DFT results

1. pair of neutral Ca and Ba atoms in vacuum, lowest-lying state found, central collision (b = 0), energy in the centre-of-mass frame: scalar-relativistic ωB97M-V (remark: not checked against measurements; the basis may hold a barely bound electron too tightly) minimum interatomic separation R_min in a collision at 1000 eV 0.610 Å
2. pair of neutral K and Hf atoms in vacuum, lowest-lying state found, central collision (b = 0), energy in the centre-of-mass frame: scalar-relativistic PBE0 (remark: not checked against measurements) minimum interatomic separation R_min in a collision at 300 eV 0.836 Å, minimum interatomic separation R_min in a collision at 1000 eV 0.599 Å, minimum interatomic separation R_min in a collision at 3000 eV 0.4261 Å
3. an isolated pair of neutral Rh and Pd atoms, lowest electronic state found, head-on collision, by centre-of-mass energy: scalar-relativistic PBE0 (remark: not checked against measurements) minimum interatomic separation R_min in a collision at 1000 eV 0.695 Å, minimum interatomic separation R_min in a collision at 3000 eV 0.4978 Å
4. an isolated pair of neutral Ne and Rh atoms, lowest electronic state found, head-on collision, by centre-of-mass energy: scalar-relativistic LDA (remark: not checked against measurements) minimum interatomic separation R_min in a collision at 1000 eV 0.4806 Å, minimum interatomic separation R_min in a collision at 3000 eV 0.315 Å
5. pair of neutral Pd and Hg atoms in vacuum, lowest-lying state found, central collision (b = 0), energy in the centre-of-mass frame: scalar-relativistic MP2 (remark: not checked against measurements) minimum interatomic separation R_min in a collision at 1 eV 2.084 Å, minimum interatomic separation R_min in a collision at 3 eV 1.961 Å, minimum interatomic separation R_min in a collision at 10 eV 1.761 Å, minimum interatomic separation R_min in a collision at 30 eV 1.533 Å, minimum interatomic separation R_min in a collision at 100 eV 1.257 Å, minimum interatomic separation R_min in a collision at 300 eV 0.999 Å
6. pair of neutral Kr and W atoms in vacuum, lowest-lying state found, central collision (b = 0), energy in the centre-of-mass frame: scalar-relativistic r2SCAN (remark: not checked against measurements; lacks spin-orbit coupling, which matters here) minimum interatomic separation R_min in a collision at 1 eV 2.408 Å, minimum interatomic separation R_min in a collision at 3 eV 2.104 Å, minimum interatomic separation R_min in a collision at 10 eV 1.769 Å, minimum interatomic separation R_min in a collision at 30 eV 1.490 Å, minimum interatomic separation R_min in a collision at 100 eV 1.187 Å
7. an isolated pair of neutral He and Si atoms, lowest electronic state found, head-on collision, by centre-of-mass energy: scalar-relativistic Hartree-Fock (remark: not checked against measurements) minimum interatomic separation R_min in a collision at 1 eV 1.608 Å, minimum interatomic separation R_min in a collision at 3 eV 1.259 Å, minimum interatomic separation R_min in a collision at 10 eV 0.978 Å, minimum interatomic separation R_min in a collision at 30 eV 0.756 Å, minimum interatomic separation R_min in a collision at 100 eV 0.524 Å, minimum interatomic separation R_min in a collision at 300 eV 0.3169 Å
8. pair of neutral Ge and Ba atoms in vacuum, lowest-lying state found, central collision (b = 0), energy in the centre-of-mass frame: scalar-relativistic ωB97M-V (remark: not checked against measurements) minimum interatomic separation R_min in a collision at 1 eV 2.162 Å, minimum interatomic separation R_min in a collision at 3 eV 2.005 Å, minimum interatomic separation R_min in a collision at 10 eV 1.758 Å, minimum interatomic separation R_min in a collision at 30 eV 1.492 Å, minimum interatomic separation R_min in a collision at 100 eV 1.181 Å, minimum interatomic separation R_min in a collision at 300 eV 0.912 Å